Calculated properties

Within PET-OMat-S (machine-learned potential), tetragonal Al₄NiMoRu₂ (P4mm) is found to have a Hill-averaged shear modulus G_H of 80.60 GPa, an E_VRH of 209.7 GPa, a C11 of 242.1 GPa, a C12 of 153.4 GPa, a C13 of 133.3 GPa and a C33 of 256.8 GPa.